| crystal | symmetry | system | theory | remark | result |
|---|---|---|---|---|---|
| Li1 Mg6 N4 | No. 215 | (110) slab | GGA-PBEsol | perhaps lowered by a distortion | surface energy σ 0.18 J m-2 |
| In2 Pd1 Rh1 | No. 123 | - | r2SCAN+rVV10 | - | enthalpy of formation -0.54 eV/atom |
| Ba5 O12 Sr1 Te2 | No. 88 | - | r2SCAN+rVV10 | - | mean atomic volume 16.3 Å^3/atom |
| Al3 Co2 Mn5 V2 | No. 71 | - | r²SCAN | - | B0 108 GPa |